Simulation summary

compound & case & functional & remark & height of the middle anion above the metals' mean at s = 5.61 Å [Å] \\
\hline
an α-In2Se3-type monolayer of In2S3 & at -1% biaxial strain, uniform polarization reversal at fixed lattice, starting with the fourfold metal below and sixfold above, s is the path length over all atoms & r2SCAN+rVV10 & not checked against measurements & -0.37 \\